First-principles data

compound, case, theory, remark, result
bare NiAl(110), "reaction Ru(dmbd)(CO)3 → Ru(dmbd)(CO)2* + CO* (Ru(dmbd)(CO)3 = tricarbonyl(2,3-dimethylbutadiene)ruthenium), 0.92 nm² cell", r2SCAN+rVV10, -, Bader charge of the reacting Ru atom at the transition state 0.50 e; Bader charge of the reacting C atom at the transition state 0.75 e
"amorphous Si3N4 with 4.3 NH2 and 4.3 NH per nm², carrying the product of N-H* + Ru(acac)2(CO)2 → N-Ru(acac)(CO)2* + Hacac", "reaction Ru(acac)(CO)2* + H2 → RuH(CO)2* + Hacac, 2.33 nm² cell", r2SCAN+rVV10, one patch of a glass that a learned potential made; the precursor's own reaction is doubtful; the slab has a lower form, Bader charge of the reacting Ru atom at the transition state 1.17 e
clean (0001) surface of ruthenium, "reaction Hf(NMe2)4 → C8H23HfN4* + H* (by C-H scission; Hf(NMe2)4 = tetrakis(dimethylamido)hafnium) at a full inhibitor layer of (dimethylamino)dimethyl(octyl)silane (bound by SiMe2(nOct)(NMe2) → SiC12H28N* + ½ H2; 1.9 per nm²), less one molecule per cell,, 1.57 nm² surface unit cell", r2SCAN+rVV10, "an unconfirmed saddle; the inhibitors move aside, over an unknown barrier; the reference layer relaxed to a lower form", Bader charge of the reacting Ru atom at the transition state 0.06 e; Bader charge of the reacting C atom at the transition state 0.32 e; Bader charge of the reacting H atom at the transition state -0.13 e
"hydroxylated monoclinic ZrO2(-111), with 4.5 bridging OH per nm², carrying the product of O-H* + RuCpEt(CO)2 → O-RuEt(CO)2* + CpH", "reaction RuEt(CO)2* + H2 → RuH(CO)2* + C2H6, 1.33 nm² surface unit cell", r2SCAN+rVV10, the reference surface relaxed to a lower form, Bader charge of the reacting Ru atom at the transition state 1.06 e; Bader charge of the reacting C atom at the transition state -0.22 e